| compound | space group | case | functional | remark | work function [eV] |
|---|---|---|---|---|---|
| Cr5Fe3 | Cmmm | (0 1 0) surface, 5.9 Å thick film | EV93 | doubtful | 4.2 |